compound; system; method; remark; trap energy E_T − E_V for the +1/-1 transition, with respect to the a-Si₃N₄ valence band [eV]; trap depth below the conduction band of amorphous Si₃N₄, +1/-1 transition [eV]; trap energy E_T − E_V for the +1/-1 transition, with respect to the a-SiO₂ valence band [eV]; trap depth below the conduction band of amorphous SiO₂, +1/-1 transition [eV]
N vacancy near the interface of SiO2 on Si3N4 (model 2); d = 0.4 Å from interface 2 into a-SiO₂, local coordination 3 × Si; HSE06 hybrid DFT; "one site in one model; includes a wider rearrangement of the stack; the defect moves or rebonds away from this site; this method missed its lab check"; 2.42; 2.02; 5.05; 2.42